First-principles data

Compound & Space group & System & Method & Volume per atom [Å³ per atom] \\
\hline
calcium mercury phosphide (CaHgP) & P-62m & - & DFT-PBEsol & 21.9 \\
hafnium iron germanide (HfFeGe) & P-62m & -1% (10-10) biaxial strain & PET-MAD-S 1.6 (machine-learned potential) & 14.8 \\